Computed values

[DD-r2SCANH] Sc2Ti5O13 (Cmcm): calculated band gap = 4.69 eV
[HSE06] orthorhombic Zn2I3F (No. 36): calculated band gap = 4.55 eV